Compound, Space group, System, Functional, Remark, Result
baddeleyite-type HfO₂, -, "C in an interstitial position, total spin moment of 1 μB in the +3 charge state and 0 μB in the +2 charge state, with a metastable structure in the +2 charge state", DD-r²SCAN, one charge is never the lowest (negative U); such values missed their lab check, "relaxation energy (charge +3, from the geometry of charge +2) 1.97 eV; Huang Rhys factor (charge +3, from the geometry of charge +2) 51; effective phonon energy (charge +3, along the +3/+2 configuration coordinate) 36 meV; relaxation energy (charge +2, from the geometry of charge +3) 1.94 eV; Huang Rhys factor (charge +2, from the geometry of charge +3) 46; effective phonon energy (charge +2, along the +3/+2 configuration coordinate) 39 meV"
wurtzite GaN, -, "missing Ga atom, total magnetic moment 2 μB for q = -1 and 1 μB for q = -2", DD-r²SCAN, such values missed their lab check, "relaxation energy (charge -1, from the geometry of charge -2) 0.58 eV; Huang Rhys factor (charge -1, from the geometry of charge -2) 13; effective phonon energy (charge -1, along the -1/-2 configuration coordinate) 37 meV; relaxation energy (charge -2, from the geometry of charge -1) 0.64 eV; Huang Rhys factor (charge -2, from the geometry of charge -1) 14; effective phonon energy (charge -2, along the -1/-2 configuration coordinate) 40 meV"
β-Si₃N₄, -, "As substituting for Si, total magnetic moment 1 μB for q = -4 and 0 μB for q = -5", HISS, it has rearranged away from the named sites; one charge is never the lowest (negative U); an unsure charge correction; such values missed their lab check, "relaxation energy (charge -4, from the geometry of charge -5) 0.90 eV; Huang Rhys factor (charge -4, from the geometry of charge -5) 23; effective phonon energy (charge -4, along the -4/-5 configuration coordinate) 31 meV; relaxation energy (charge -5, from the geometry of charge -4) 1.47 eV; Huang Rhys factor (charge -5, from the geometry of charge -4) 28; effective phonon energy (charge -5, along the -4/-5 configuration coordinate) 47 meV"
α-quartz SiO2, P3221, "Ga on Si's site next to interstitial H, net spin 0 μB at charge 0 and 1 μB at charge -1", HISS, it has rearranged away from the named sites; one charge is never the lowest (negative U); from an extrapolated curve; such values missed their lab check, "relaxation energy (charge -1, from the geometry of charge 0) 3.37 eV"
diamond cubic Si, Fd-3m, "interstitial H next to interstitial O, net spin 0 μB at charge +1 and 1 μB at charge 0", HISS, one charge is never the lowest (negative U); such values missed their lab check, "relaxation energy (charge +1, from the geometry of charge 0) 0.15 eV; Huang Rhys factor (charge +1, from the geometry of charge 0) 4.3; effective phonon energy (charge +1, along the +1/0 configuration coordinate) 35 meV; relaxation energy (charge 0, from the geometry of charge +1) 0.07 eV; Huang Rhys factor (charge 0, from the geometry of charge +1) 3.8; effective phonon energy (charge 0, along the +1/0 configuration coordinate) 19 meV"
wurtzite ZnO, P6₃mc, "Mn substituting for Zn, total magnetic moment 3 μB for q = +2 and 4 μB for q = +1", HISS, from an extrapolated curve; such values missed their lab check, "relaxation energy (charge +2, from the geometry of charge +1) 1.14 eV; Huang Rhys factor (charge +2, from the geometry of charge +1) 22"
wurtzite AlN, -, "Y substituting for Al complexed with a missing Al atom, total spin moment of 1 μB in the -2 charge state and 0 μB in the -3 charge state, with a metastable structure in the -3 charge state", HISS, such values missed their lab check, "relaxation energy (charge -2, from the geometry of charge -3) 1.35 eV; Huang Rhys factor (charge -2, from the geometry of charge -3) 24; effective phonon energy (charge -2, along the -2/-3 configuration coordinate) 51 meV; relaxation energy (charge -3, from the geometry of charge -2) 1.04 eV; Huang Rhys factor (charge -3, from the geometry of charge -2) 23; effective phonon energy (charge -3, along the -2/-3 configuration coordinate) 40 meV"
HfZrO₄, Pc, "missing Zr atom, total magnetic moment 0 μB for q = 0 and 1 μB for q = -1", r²SCAN, the same atoms are lower as another defect; a lower electronic state was found; such values missed their lab check, "relaxation energy (charge 0, from the geometry of charge -1) 1.37 eV"
alpha-Al₂O₃, -, "Rh substituting for Al, total magnetic moment 1 μB for q = -1 and 2 μB for q = -2", HSE06, such values missed their lab check, "relaxation energy (charge -1, from the geometry of charge -2) 1.61 eV; Huang Rhys factor (charge -1, from the geometry of charge -2) 26; effective phonon energy (charge -1, along the -1/-2 configuration coordinate) 55 meV; relaxation energy (charge -2, from the geometry of charge -1) 1.67 eV; Huang Rhys factor (charge -2, from the geometry of charge -1) 29; effective phonon energy (charge -2, along the -1/-2 configuration coordinate) 51 meV"
4H-SiC, P6₃mc, "Ag in an interstitial position, total magnetic moment 0 μB for q = +1 and 1 μB for q = 0", r²SCAN, one charge is never the lowest (negative U); such values missed their lab check, "relaxation energy (charge +1, from the geometry of charge 0) 0.78 eV"
beta-Ga₂O₃, C2/m, "missing Ga atom, Ga site, CN = 4 (O), d_avg = 1.84 Å, M = 2 μB (q = -1), 1 μB (q = -2), metastable at q = -2", DD-r²SCAN, one charge is never the lowest (negative U); such values missed their lab check, "relaxation energy (charge -1, from the geometry of charge -2) 1.35 eV; Huang Rhys factor (charge -1, from the geometry of charge -2) 33; effective phonon energy (charge -1, along the -1/-2 configuration coordinate) 37 meV; relaxation energy (charge -2, from the geometry of charge -1) 1.38 eV; Huang Rhys factor (charge -2, from the geometry of charge -1) 31; effective phonon energy (charge -2, along the -1/-2 configuration coordinate) 40 meV"
InGaZnO₄, P2/m, "missing In atom complexed with a missing O atom, In and O sites in an ordered cation arrangement, the In site with 6 O neighbours (mean distance 2.19 Å), the O site with 3 In + 1 Zn (mean distance 2.12 Å), net moment of 1 μB in charge state 0 and 0 μB in charge state -1", HISS, such values missed their lab check, "relaxation energy (charge 0, from the geometry of charge -1) 1.27 eV; Huang Rhys factor (charge 0, from the geometry of charge -1) 39; effective phonon energy (charge 0, along the 0/-1 configuration coordinate) 28 meV; relaxation energy (charge -1, from the geometry of charge 0) 1.37 eV; Huang Rhys factor (charge -1, from the geometry of charge 0) 37; effective phonon energy (charge -1, along the 0/-1 configuration coordinate) 33 meV"
zinc blende SiGe, F4̄3m, "Mn substituting for Si, ordered compound, not a random alloy, M_tot(q = -1) = 4 μB, M_tot(q = -2) = 5 μB", r²SCAN, such values missed their lab check, "relaxation energy (charge -1, from the geometry of charge -2) 0.06 eV; Huang Rhys factor (charge -1, from the geometry of charge -2) 4.5; effective phonon energy (charge -1, along the -1/-2 configuration coordinate) 13 meV; relaxation energy (charge -2, from the geometry of charge -1) 0.07 eV; Huang Rhys factor (charge -2, from the geometry of charge -1) 5.2; effective phonon energy (charge -2, along the -1/-2 configuration coordinate) 14 meV"
zinc-blende GaAs, F-43m, "As on Ga's site, net spin 0 μB at charge +2 and 1 μB at charge +1", HISS, such values missed their lab check, "relaxation energy (charge +2, from the geometry of charge +1) 0.18 eV; Huang Rhys factor (charge +2, from the geometry of charge +1) 8.3; effective phonon energy (charge +2, along the +2/+1 configuration coordinate) 21 meV; relaxation energy (charge +1, from the geometry of charge +2) 0.18 eV; Huang Rhys factor (charge +1, from the geometry of charge +2) 8.6; effective phonon energy (charge +1, along the +2/+1 configuration coordinate) 21 meV"
alpha-Ge, -, "substitutional Ti, total magnetic moment 0 μB for q = 0 and 1 μB for q = -1", r²SCAN, such values missed their lab check, "relaxation energy (charge 0, from the geometry of charge -1) 0.03 eV; Huang Rhys factor (charge 0, from the geometry of charge -1) 1.7; effective phonon energy (charge 0, along the 0/-1 configuration coordinate) 16 meV; relaxation energy (charge -1, from the geometry of charge 0) 0.03 eV; Huang Rhys factor (charge -1, from the geometry of charge 0) 1.7; effective phonon energy (charge -1, along the 0/-1 configuration coordinate) 16 meV"
cubic In₂O₃, -, "Fe substituting for In, In site, CN = 6 (O), d_avg = 2.18 Å, M = 3 μB (q = +2), 4 μB (q = +1), metastable at q = +1", DD-r²SCAN, such values missed their lab check, "relaxation energy (charge +2, from the geometry of charge +1) 0.78 eV; Huang Rhys factor (charge +2, from the geometry of charge +1) 20; effective phonon energy (charge +2, along the +2/+1 configuration coordinate) 33 meV; relaxation energy (charge +1, from the geometry of charge +2) 1.04 eV; Huang Rhys factor (charge +1, from the geometry of charge +2) 27; effective phonon energy (charge +1, along the +2/+1 configuration coordinate) 35 meV"